PBEsol gives BaHf₄O₁₂Sr₃ (space group P4/mmm) (remark: doubtful: two programs disagree under PBEsol) a ΔE_f of -3.39 eV per atom.